DFT results

According to PBEsol, ordered CdTe₀.₃₇₅Se₀.₅S₀.₁₂₅ (space group P3m1, trigonal) has a hole effective mass (harmonic mean over directions) of 0.145 m0 and an alloy formation enthalpy from the P3m1 parent compounds Cd₂SeS and Cd₂TeSe of 1.886 meV per atom.
According to SG4, the (110) Al₃RhRu₃Ti surface (space group P4mm, tetragonal) (10.6 Å film) (remark: doubtful: it includes the strain energy of another functional's geometry) has an E_surf of 2.62 J m-2.
At the r2SCAN level, PtFeHf₂Sb₂ (space group I4̄2d, tetragonal) shows a volume per atom of 19.9 Å^3/atom.
According to HSE06, the (001) surface of TaRh (space group P2/m) (4.5 Å film) (remark: doubtful: it includes the strain energy of another functional's geometry) has an E_surf of 2.33 J m-2.
At the r2SCAN level, the (100) YSrSe₂F surface (space group P4/nmm, tetragonal) (4.1 Å film) shows a valence band maximum below the vacuum level of 5.36 eV.
At the r2SCAN+rVV10 level, a Mn atom occupying an As lattice site (Mn(As)) in Cu₃AsS₄ (space group I4̄2m, tetragonal) (1 in 5) shows a mean density of states in a window of roughly ±0.4 eV centred on EF of 0.331 states/eV per atom, a spin polarisation in the vicinity of the Fermi level of 20.03 %, a net spin magnetisation per cell of 2.314 μB and a maximum local spin moment of 3.489 μB.
According to r2SCAN+rVV10, the (100) In₃ZnBa surface (space group I4mm, tetragonal) (9.4 Å film) has a calculated bandgap energy of 0.00 eV.
At the HSE06 level, the (010) surface of PtGeTe (space group Pca21) (18.9 Å film) shows an electron affinity χ of 4.96 eV.
At the r2SCAN level, a (11-20) film of RbMgCrBr6 (about 10 Å thick, with Cl for the outermost Br) shows a maximum local spin moment of 3.008 μB.
According to GW (G0W0 from r2SCAN), a (100)-oriented film of BeCN₂ (about 9 Å thick (on the ordered crystal's own axes)) has a calculated minimum direct band gap of 6.847 eV.
At the r2SCAN level, Co₁₂MoTaTi₂ (space group Fmm2, orthorhombic) (remark: doubtful) shows a mean density of states in a window of roughly ±0.4 eV centred on EF of 0.811 states/eV per atom, a spin polarisation in the vicinity of the Fermi level of -45.58 %, a maximum local spin moment of 1.554 μB and an alloy formation enthalpy from the Pmm2 parent compounds TiMoCo₆ and TiTaCo₆ of -1.077 meV per atom.
According to LDA, La₈As₅S₃ (space group R3̄m, rhombohedral) has an E_f of -1.86 eV/atom.
According to rev-vdW-DF2, a Cd atom occupying an In lattice site (Cd(In)) in ordered CuIn₀.₅Ga₀.₅Te₂ (space group I4̄2m, tetragonal) (1 in 4) (remark: doubtful: it includes the strain energy of another functional's geometry) has a ΔE_sub of 0.05 eV.
At the vdW-DF-C09 level, the (0001) surface of RuIr2Si2 (space group P-3m1) (10.2 Å film) (remark: doubtful: it includes the strain energy of another functional's geometry) shows an E_surf of 2.62 J m-2.
According to PET-MAD-S 1.6 (machine-learned potential), ZnSc₃C (space group Cmcm, orthorhombic) has a volume per atom of 17.9 Å^3/atom.
According to PBEsol, Hf6FeNi (space group Fmmm) has a mean density of states in a window of roughly ±0.4 eV centred on EF of 1.018 states/eV per atom.
According to PBEsol, a neutral Mo vacancy (next to 10 Mo and 4 Ta) in Ta2Mo5 (space group R-3m) (28-atom cell) has a mean density of states in a window of roughly ±0.4 eV centred on EF of 0.610 states/eV per atom.
According to r2SCAN, the (100) surface of SrAg3Ga (space group I4mm) (7.0 Å film) has a work function Φ of 3.76 eV.
According to MS1, Al₃Ag₅ (space group R3m, rhombohedral) (remark: doubtful) has a mean density of states in a window of roughly ±0.4 eV centred on EF of 0.277 states/eV per atom.
According to vdW-DF-cx, a 2D form of Sn₃Nb₂S₁₀ (space group C2/m, monoclinic) (2 layers) (remark: doubtful: the gap is so narrow that the bands may be crossed or inverted) has a calculated minimum direct band gap of 0.280 eV.
According to PBEsol, the (010) ordered Sc₀.₂In₀.₈N surface (space group Cm, monoclinic) (5.3 Å film) has a valence band maximum below the vacuum level of 4.73 eV.
At the LDA level, a Cd atom occupying an In lattice site (Cd(In)) (site 1 of 2) in AlGaIn₄As₆ (space group C222, orthorhombic) (1 in 8) (remark: doubtful: it includes the strain energy of another functional's geometry) shows a ΔE_sub of 0.86 eV.
At the PBEsol level, a neutral Mn-on-Rh antisite (Mn(Rh)) (site 1 of 2) in Al₂Rh₂FeMnTi₂ (space group P4̄m2, tetragonal) (32-atom cell) shows an average nearest-neighbor outward relaxation at the defect site of -0.024 Å and a maximum host-atom displacement of 0.039 Å.
According to PBEsol, a Zr atom occupying a Ti lattice site (Zr(Ti)) in VNbTi₂O₈ (space group Immm, orthorhombic) (1 in 8) has a ΔE_sub of -0.62 eV.
At the PBEsol level, a Pd atom occupying a Pt lattice site (Pd(Pt)) (next to 4 Pt and 8 W) in PtW (space group Amm2, orthorhombic) (1 in 18) shows a ΔE_sub of 0.48 eV.
At the PBEsol level, W substituting for Al in MnAl (space group Pm-3m) (25% W) shows a mean density of states in a window of roughly ±0.4 eV centred on EF of 0.811 states/eV per atom, a spin polarisation in the vicinity of the Fermi level of -76.66 %, a net spin magnetisation per cell of 4.999 μB and a maximum local spin moment of 1.331 μB.
According to MACE-MPA-0 (machine-learned potential), In₃AlMo₂Sc (space group Fmm2, orthorhombic) has a bulk modulus K of 120 GPa.
According to optB88-vdW, a Ge atom occupying a Si lattice site (Ge(Si)) (next to 2 Ni) in NiPt₂HfSi₄ (space group Pm, monoclinic) (1 in 16) (remark: doubtful: it includes the strain energy of another functional's geometry) has a ΔE_sub of 0.24 eV.
At the r2SCAN level, ordered Cs₀.₅Rb₀.₅AuS₂ (space group P4/m, tetragonal) shows an electron effective mass m* of 0.60 m0.
At the HSE03 level, Cl substituting for F in RbF2 (space group I4/mmm) (1 in 16) shows a mean density of states in a window of roughly ±0.4 eV centred on EF of 0.791 states/eV per atom.
According to r2SCAN, AlPt₂Cr (space group P4/mmm, tetragonal) has a second-order elastic constant C13 of 167.2 GPa, a second-order elastic constant C33 of 268.9 GPa, a second-order elastic constant C44 of 107.8 GPa, a maximum local spin moment of 3.531 μB and a Poisson's ratio (Hill) of 0.312.
According to HSE06, Ga₃Zn₄Ba₂Ge (space group C222, orthorhombic) has a mean density of states in a window of roughly ±0.4 eV centred on EF of 0.386 states/eV per atom.